Simulation summary

reaction NiCp(NO)* → Ni(cyclo[CCHCHCHCH])(NO)* + H* on Si-terminated NiSi2(111) precovered with 5.2 I per nm², 1.15 nm² cell; RPBE//rev-vdW-DF2; transition-state energy referenced to the vapour-phase reactant: 2.57 eV